Calculations on an ordered monolayer of the phosphonic acid C8H19O3P (R-PO(OH)2 → RPO3H* + H*, R = octyl, H* on a surface anion) on bare rutile GeO2(110) (3.74 molecules per nm², 2 per cell) with r²SCAN+rVV10 on rev-vdW-DF2 geometries (remark: this kind of calculation missed its lab check; sensitive to the slab's thickness; such changes were mostly too negative; a proton has passed between the heads, so the equation gives their average form) yield a change in work function on coating (the step in the vacuum level, with no band bending) of -2.38 eV.

Calculations on an O atom (neighbours Ga at 1.92 Å (which has 5 O), Ga at 1.94 Å (5 O), In at 2.11 Å (5 O), Ga at 2.18 Å (5 O); 2.43 Å from the defect) at an O vacancy holding two H (charge 0; as two H on metals; the missing O was bonded to 1 In and 2 Ga; nearest metals Ga at 2.0 Å, In at 2.0 Å, Ga at 2.4 Å, Ga at 3.0 Å and Ga at 3.2 Å) in indium gallium oxide (amorphous, 1 In per 5 Ga) with r²SCAN ΔSCF (remark: not checked against measurements; a learned potential made the glass) yield a core-level O 1s binding-energy shift (relative to its element's mean in the defect-free film) of -0.38 eV.

Calculations on TaAl3 in I4/mmm (D022 structure, under a constant hydrostatic pressure of 8 GPa, in tension along [001], other stresses relaxed, stress and strain counted from the hydrostatic state) with r²SCAN (remark: past the first instability in r2SCAN) yield a transverse strain (along [100], at 17.5% tensile strain) of -1.8 %, a transverse strain (along [100], at 20% tensile strain) of -2.0 %, a transverse strain (along [100], at 22.5% tensile strain) of -2.2 %, a transverse strain (along [100], at 25% tensile strain) of -2.3 %, a transverse strain (along [100], at 27.5% tensile strain) of -2.5 % and a transverse strain (along [100], at 30% tensile strain) of -2.6 %.

With r²SCAN on HSE06 geometries, we obtain for C on O's site next to Ti on Ga's site in β-Ga2O3 in C2/m (charge 0, spin 1/2, on the Ga site with 6 O at a mean 2.00 Å and the O site with 3 Ga at a mean 1.87 Å, about Cs symmetry, nucleus: Ti with 1 C at 1.91 Å and 5 O at 1.92 to 2.15 Å, part of the defect, 1.91 Å from the atom with the most spin) (remark: transition-metal guests' couplings missed their lab check; this charge is never the stable one; the orbital term is left out, and may be large; in a test radical the isotropic part was over 25% off the all-electron value) an axial ⁴⁷Ti hyperfine coupling b (A∥ = a + 2b) of 2.52 MHz.